Q: What does hybrid DFT (HSE06) give for Ni on Ga's site in wurtzite GaN (space group P63mc) (charge 0, spin 3/2, about C3v symmetry, nucleus: Ga with 4 N at 1.94 to 1.95 Å, 3.18 Å from the atom with the most spin, mean of 6 alike)?
A: The quadrupole coupling eQVzz/h of ⁶⁹Ga is -1.69 MHz, the field-gradient asymmetry η is 0.59, the net spin on the atom (in its Voronoi cell) is 0.004 electrons, the net p spin on the atom (in its PAW sphere) is 0.001 electrons and the net d spin on the atom (in its PAW sphere) is 0.004 electrons.